First-principles data

SiHSeF [Pm, monoclinic], (100) facet | r2SCAN+rVV10 (remark: may be polar) | surface energy 0.2 J/m2
charge-disproportionated FeCaO3, (100) facet | DFT (r2SCAN) | surface energy 1.1 J/m2
Os2W12Nb2Ta2Hf [C2/m, monoclinic], (100) facet | DFT (r2SCAN) | surface energy 3.1 J/m2
Pt6Sr2Si [R-3m, rhombohedral], (10-11) facet | DFT (r2SCAN) | surface energy 1.0 J/m2
Sn3ZrO8 [Cmmm, orthorhombic], (110) facet | DFT (r2SCAN) | surface energy 1.4 J/m2
Be3GeTe5 [P1, triclinic], (100) facet | r2SCAN+rVV10 (remark: may be polar) | surface energy 0.5 J/m2
AlMg3CuTe5 [C222, orthorhombic], (111) facet | r2SCAN+rVV10 (remark: may be polar) | surface energy 0.5 J/m2
Sc5MgCu4 [P4/m], (110) surface | DFT (r2SCAN) | surface energy 1.5 J/m2